{"compound": "near-interface V_O plus F for SiO2 on Si(001) (interface model 2)", "system": "at a depth of 0.8 Å in the Si from interface 1", "method": "HISS", "remark": "one site in one model; the same calculation in HSE06 missed its lab check", "trap energy ET − EV for the +1/-1 transition, referenced to the Si valence band [eV]": 1.02}
{"compound": "near-interface N vacancy in Si3N4/Si(001)", "system": "in the amorphous Si3N4, 0.3 Å away from interface 1", "method": "HSE", "remark": "one site in one model; a nearby site is lower; a lower state of another sort isn't counted; the carrier is trapped on other atoms nearby; the defect moves or rebonds away from this site; this method missed its lab check", "trap energy ET − EV for the +1/0 transition, referenced to the Si valence band [eV]": 0.00}
{"compound": "K_i in the interfacial region of Si4O5N2 on Si(001)", "system": "0.3 Å into the Si from interface 2, bonded to 1 H + 2 N + 6 O at charge +1, bonded to 1 H + 2 N + 2 O + 2 Si at charge -1", "method": "r²SCAN", "remark": "one site in one model; one charge is only metastable; includes a wider rearrangement of the stack; the same calculation in HSE06 missed its lab check", "trap energy ET − EV for the 0/-1 transition, referenced to the Si valence band [eV]": 0.84}
{"compound": "interstitial Si near the interface of HfO2/SiO2 on Si(001)", "system": "2.5 Å into the amorphous HfO2 from interface 2, the first interface of SiO2 with HfO2, bonded to 1 Hf + 3 O at charge +2, bonded to 1 Hf + 3 O at charge 0", "method": "r²SCAN", "remark": "one site in one model; one charge is only metastable; the glass itself may hold the carrier; not converged with the cell's size; the same calculation in HSE06 missed its lab check", "trap energy ET − EV for the +1/0 transition, referenced to the Si valence band [eV]": 0.80}
{"compound": "N on Si's site with added H near the interface of HfO2 on Si(001)", "system": "2.1 Å into the Si from interface 1, the upper (001) face of Si against HfO2", "method": "r²SCAN", "remark": "one site in one model; one charge is only metastable; includes a wider rearrangement of the stack; its depth differs with its charge; the same calculation in HSE06 missed its lab check", "trap energy ET − EV for the +2/0 transition, referenced to the Si valence band [eV]": -0.04, "trap energy ET − EV for the +1/0 transition, referenced to the Si valence band [eV]": -0.45}